{"formula": "SnGe2", "sg": "C2/m, no. 12", "xc": "r2SCAN+rVV10", "density of states N(E) averaged over approximately EF ± 0.2 eV [states/eV per atom]": 0.020}
{"formula": "orthorhombic AgCNS", "sg": "Pnnm", "case": "Mg substituting for Ag, 1 in 8", "xc": "DFT-r2SCAN", "net spin magnetic moment per cell [Bohr magnetons]": 1, "maximum site-projected spin moment [Bohr magnetons]": 0.141}
{"formula": "Ag3LiSc4Se8", "sg": "I-4, no. 82", "xc": "DFT-HSE06", "calculated density [g cm⁻³]": 5.462, "mean distance to the closest neighbouring atom [Å]": 2.626, "lattice parameter a [Å]": 9.310, "c [Å]": 8.012, "avg. distance from Ag to its 4 NNs [Å]": 2.654, "avg. distance from Li to its 4 NNs [Å]": 2.537}
{"formula": "SnAuAg", "sg": "F-43m, no. 216", "case": "(110) facet, film 9.0 angstroms in thickness", "xc": "rVV10", "remark": "doubtful: it includes the strain energy of another functional's geometry", "E_surf [J m-2]": 0.78}
{"formula": "Au2In3", "case": "(0001) film, about 13 Å thick, with Sn for the outermost In", "xc": "DFT (LDA)", "WF [eV]": 4.14}
{"formula": "bixbyite scandium oxide", "case": "Br_O center, 1 out of 24", "xc": "DFT-r2SCAN", "substitution energy E_sub [eV]": 6.64}
{"formula": "Cu7Ni3", "sg": "C2/m, no. 12", "xc": "r2SCAN+rVV10", "remark": "doubtful: it includes the strain energy of another functional's geometry", "heat of formation [eV/atom]": 0.04}
{"formula": "ordered Ti2Mo0.5W0.5SeTe5", "sg": "Cm, no. 8", "xc": "HSE12", "calculated band gap [eV]": 0.00}
{"formula": "Cu6PdPt", "sg": "P4/mmm, no. 123", "case": "neutral Cu_Pd center, 32-atom supercell, referenced to the pure elements", "xc": "DFT-r2SCAN", "formation enthalpy [eV]": 0.39}
{"formula": "Cu2SiSe3", "sg": "Cc, no. 9", "case": "(010) facet, film 17.4 angstroms in thickness", "xc": "DFT-HSE06", "electron affinity [eV]": 4.57}
{"formula": "Ba2AuO2Br", "sg": "R-3m", "case": "(11-20) surface, 8.6 Å film", "xc": "SCAN+rVV10", "electron affinity [eV]": 1.27}
{"formula": "NbTiCAs", "sg": "P-3m1, no. 164", "case": "(11-20) facet, film 6.5 angstroms in thickness", "xc": "DFT-r2SCAN", "WF [eV]": 4.25}
{"formula": "Ga2ZnPd2Y", "sg": "P-3m1, no. 164", "case": "(10-10) facet, film 11.0 angstroms in thickness", "xc": "DFT-PBEsol", "E_surf [J m-2]": 1.66}
{"formula": "Ge2O3", "sg": "R-3", "xc": "rev-vdW-DF2", "photon energy at which the absorption coefficient reaches 10 μm⁻¹ [eV]": 3.500, "589 nm reflectivity [%]": 15.12, "optical constant n at 589 nm": 2.273, "extinction coefficient k at 589 nm": 0.000, "optical constant n at 193 nm": 1.910, "extinction coefficient k at 193 nm": 0.836}
{"formula": "MgCaP2Se6", "sg": "R3, no. 146", "case": "nanosheet, thickness of 3 layers", "xc": "MGGAC", "IP [eV]": 6.92}
{"formula": "HfS2 (hafnium disulfide)", "case": "Cl_S center in a sheet, 1 out of 24", "xc": "DFT-PBEsol", "substitution energy E_sub [eV]": -0.33}
{"formula": "BPSe4", "sg": "I-4", "case": "(100) surface, 5.6 Å film", "xc": "r2SCAN+rVV10", "remark": "doubtful: it includes the strain energy of another functional's geometry", "E_surf [J m-2]": 0.41}
{"formula": "ordered Hg0.5Zn0.5Te", "sg": "P1, no. 1", "xc": "DFT-r2SCAN", "lattice parameter a [Å]": 4.461, "b-axis lattice constant [Å]": 7.351, "c [Å]": 11.87}
{"formula": "Al5InAs5Sb", "sg": "Cm, no. 8", "xc": "DFT-PBEsol", "calculated width of the largest electronic gap close to EF [eV]": 0.825, "calculated energy separation between the highest filled and lowest empty states [eV]": 0.825}
{"formula": "MoHfSb4", "sg": "Cm, no. 8", "case": "neutral V_Sb center (next to 1 Hf, 2 Mo and 3 Sb), 48-atom supercell, referenced to the pure elements", "xc": "optB88-vdW", "remark": "doubtful: it includes the strain energy of another functional's geometry", "formation enthalpy [eV]": 1.43}
{"formula": "ScYAsTe", "sg": "R3m, no. 160", "case": "(11-20) facet, film 8.0 angstroms in thickness", "xc": "DFT-PBEsol", "E_surf [J m-2]": 1.15}
{"formula": "MgAl2O4 (magnesium aluminate)", "sg": "Cmcm, no. 63", "case": "Sn_Mg center, 1 out of 6", "xc": "DFT-PBEsol", "substitution energy E_sub [eV]": 6.02}
{"formula": "SnPb6Te7", "sg": "R-3, no. 148", "xc": "DFT-HSE06", "calculated width of the largest electronic gap close to EF [eV]": 1.026, "calculated energy separation between the highest filled and lowest empty states [eV]": 1.026}
{"formula": "TbNaS2", "sg": "R-3m, no. 166", "xc": "DFT-PBEsol", "average volume per atom [A^3/atom]": 22.2}
{"formula": "Sn3AsTe2", "case": "thin (110)-oriented layer, ~12 Å thick, indexed on the ordered crystal's axes, outermost Sn replaced by Ti", "xc": "HSE12s", "remark": "doubtful: this k-mesh is coarse for a metal", "WF [eV]": 4.49}
{"formula": "Sn2ZrHf5Ge", "sg": "Amm2, no. 38", "xc": "DFT-r2SCAN", "average volume per atom [A^3/atom]": 21.2}
{"formula": "Sr4SbTe3", "sg": "Pm-3m", "case": "neutral Te vacancy, 32-atom cell, from the pure elements", "xc": "OFR2", "formation enthalpy [eV]": 1.93}
{"formula": "Cu4Pt", "sg": "I4/mmm, no. 139", "case": "(101) facet, film 10.8 angstroms in thickness", "xc": "BEEF-vdW", "density of states N(E) averaged over approximately EF ± 0.2 eV [states/eV per atom]": 0.361}
{"formula": "Al7N2As5", "sg": "Cm, no. 8", "case": "Cd_Al center (site 4 of 4), 1 out of 14", "xc": "DFT-r2SCAN", "lattice parameter a [Å]": 6.441, "b-axis lattice constant [Å]": 26.78, "c [Å]": 3.672, "avg. dopant–NN distance (4 neighbors) [Å]": 2.572, "ΔV/V (per-atom volumes) [%]": 0.770}
{"formula": "Ti8N4O", "sg": "P-4m2, no. 115", "xc": "PBEsol+DMFT", "maximum long-time d-shell magnetic moment in the paramagnetic phase [Bohr magnetons]": 0.158, "maximum instantaneous local moment of a d shell [Bohr magnetons]": 1.587}
{"formula": "Ta3Nb2Au", "sg": "P4/mmm", "xc": "DFT-PBEsol", "heat of formation [eV/atom]": -0.04}
{"formula": "Zn3Au2", "sg": "Fdd2, no. 43", "case": "(010) facet, film 13.2 angstroms in thickness", "xc": "DFT-HSE06", "calculated band gap [eV]": 0.00}